Simulation summary

According to r2SCAN, a single F-for-O substitution in an amorphous InGaZnO4 model obtained by cooling at 270 K ps⁻¹ (at an O site originally bonded to Ga at 1.89 Å, Zn at 2.04 Å, Zn at 2.04 Å, Zn at 2.10 Å, Fermi level at the conduction band minimum, against ½F2 and ½O2) (remark: a learned potential made the glass; not checked against measurements; one site in one model; may include the glass's own relaxation) has a formation energy (charge +1) of -1.33 eV.
At the transition-state theory on r2SCAN+rVV10 level, one N2 molecule in compacted amorphous SiO2 (remark: not checked against measurements; the glass is a bond-switching model; uncertain by an order of magnitude or more; a real film may be far more permeable) shows a log10 of the permeability in mol/(m s Pa) (dilute gas, 25 °C, median over 5 cells) of -50.8, a log10 of the permeability in mol/(m s Pa) (dilute gas, 200 °C, median over 5 cells) of -37.8, a log10 of the permeability in mol/(m s Pa) (dilute gas, 400 °C, median over 5 cells) of -31.1 and a log10 of the permeability in mol/(m s Pa) (dilute gas, 900 °C, median over 5 cells) of -24.3.